DFT results

Q: What does B3LYP-D4/C-PCM give for the third intermediate in the aqueous cleavage of the Si-O bond of Si(OSiH3)F2-OSiH3 (a cluster model of SiO2) by HF2⁻ (no further explicit waters, etchant at 1 mol/L, associative path; at this point: adduct)?
A: The internuclear distance of the scissile Si–O bond to the leaving group is 2.055 Å.

Task: estimate the B3LYP-D4/C-PCM result for the first-formed intermediate in the aqueous reaction of HF with the SiO2 model cluster Si(OH)2F-OSiH3 that cleaves the silicon–oxygen bond (6 further explicit waters, etchant at 1 mol/L, associative path; at this point: adduct).
Answer: internuclear distance of the scissile Si–O bond to the leaving group 1.664 Å